At the DFT (PBEsol) level, Cs2NaAlCl6 (Fm-3m) shows a ρ of 3.304 g/cm3, a mean nearest-neighbour distance of 2.633 Å, a unit-cell parameter a of 10.20 Å and an average distance from the Al site to its 6 nearest neighbors of 2.334 Å.
According to DFT (PBE), InGa2AlP4 (Pm, No. 6) has a ρ of 3.791 g/cm3, a mean nearest-neighbour distance of 2.404 Å, a unit-cell parameter a of 6.878 Å, a unit cell dimension b of 3.972 Å, a c-axis length of 6.888 Å and an angle β between the conventional lattice vectors a and c of 109.4 degrees.
According to r2SCAN meta-GGA, potassium diiodoargentate(I) (KAgI2) (P-3m1, No. 164) has a ρ of 4.685 g/cm3, a mean nearest-neighbour distance of 3.205 Å, a unit-cell parameter a of 4.566 Å, a c-axis length of 7.869 Å and an average distance from the I site to its 6 nearest neighbors of 3.299 Å.
According to r2SCAN meta-GGA, HfNbN2 (C2/m, No. 12) (chemically ordered, C2/m) has a ρ of 11.12 g/cm3, a mean nearest-neighbour distance of 2.214 Å, a unit-cell parameter a of 16.25 Å, a unit cell dimension b of 3.123 Å, a c-axis length of 5.608 Å and an angle β between the conventional lattice vectors a and c of 109.5 degrees.
At the rev-vdW-DF2 level, W2Ta2SeTe7 (Pm, No. 6) shows a ρ of 9.229 g/cm3, a mean nearest-neighbour distance of 2.702 Å, a unit-cell parameter a of 6.192 Å, a unit cell dimension b of 3.579 Å, a c-axis length of 13.82 Å and an angle β between the conventional lattice vectors a and c of 90.40 degrees.
According to DFT (PBE), SbAgSn2Al2 (P-6m2) has a ρ of 6.273 g/cm3, a mean nearest-neighbour distance of 2.933 Å, a unit-cell parameter a of 5.004 Å, a c-axis length of 6.361 Å and an average distance from the Al site to its 11 nearest neighbors of 3.165 Å.
According to DFT (PBEsol), SnSiO4 (I41/amd) has a ρ of 5.459 g/cm3, a mean nearest-neighbour distance of 1.712 Å, a unit-cell parameter a of 6.495 Å, a c-axis length of 6.080 Å and an average distance from the Sn site to its 8 nearest neighbors of 2.180 Å.
At the DFT (PBE) level, Sn3Si5 (C2/c, No. 15) shows a ρ of 4.008 g/cm3, a mean nearest-neighbour distance of 2.462 Å, a unit-cell parameter a of 8.360 Å, a unit cell dimension b of 11.77 Å, a c-axis length of 9.343 Å and an angle β between the conventional lattice vectors a and c of 116.5 degrees.